DFT results

Task: estimate the HISS result for ordered Zr2.5Ti2.5Ge3 (space group No. 38).
Answer: density of states within about 0.4 eV of the Fermi level 0.371 states/eV per atom

Task: estimate the HISS result for the SrAg2Te2(0 0 1) surface (space group No. 15) (6.8 Å slab).
Answer: calculated smallest direct gap 1.994 eV

Task: estimate the LDA result for the (0001) surface of In2Se (space group P63/mmc) (11.3 Å film) (remark: doubtful: it includes the strain energy of another functional's geometry).
Answer: surface energy 0.39 J/m2

Task: estimate the r²SCAN+SOC result for the ZrS(1 0 0) surface (space group No. 129) (12.5 Å slab).
Answer: density of states within about 0.2 eV of the Fermi level 0.488 states/eV per atom